Calculated properties

crystal & system & theory & shortest adsorbate–surface Al–S distance [Å] & closest H···Cl hydrogen-bonding contact, surface S-H as donor [Å] & maximum change in Al–Cl bond length upon adsorption [Å] & maximum change in Al–C bond length upon adsorption [Å] \\
\hline
AlMe2Cl adsorbed on zinc-blende ZnS(110), with one H2S for each top Zn, a third of them split into SH and H & coverage 0.82 per nm², intact & r2SCAN+rVV10 & 2.40 & 2.19 & 0.104 & 0.017 \\